First-principles data

formula & space group & functional & bulk elastic modulus [GPa] \\
\hline
elpasolite Cs2LiLuCl6 & - & r²SCAN+rVV10 & 27 \\
Pt2CuGa & Cmmm & r2SCAN & 212 \\
AgMn(SeO4)2 & P-1, no. 2 & r2SCAN & 38 \\
BaCr2(SeO3)4 & P-1, no. 2 & r²SCAN+U & 57 \\